- atomic H adsorbed on Ir(111) precovered with 1.2 (MeCp) per nm², periodic surface cell of 1.61 square nanometres: rev-vdW-DF2 minimum bond length from adsorbed-species hydrogen to surface iridium 1.60 angstrom